| crystal | space group | method | remark | E_form [eV per atom] |
|---|---|---|---|---|
| CdZn2O3 | I4/mmm | DFT-r2SCAN | - | -1.4 |
| Rh8Cu | #139 | r2SCAN+SOC | doubtful: it includes the strain energy of another functional's geometry | 0.1 |
| ScInS3 | #11 | DFT (LDA) | doubtful: it includes the strain energy of another functional's geometry | -1.4 |
| Ni6Ag2SnPb11 | #6 | DFT-r2SCAN | - | 0.1 |
| CuHg2GaTe3S | #8 | TM | doubtful: it includes the strain energy of another functional's geometry | -0.2 |
| Zr2PtSi2 | #71 | DFT-HSE06 | doubtful: it includes the strain energy of another functional's geometry | -1.2 |
| Cs3Cl2Br | P-3m1 | PBEsol+D3(BJ) | - | -2.3 |
| CuAuLi8 | #88 | OFR2 | doubtful: it includes the strain energy of another functional's geometry | -0.1 |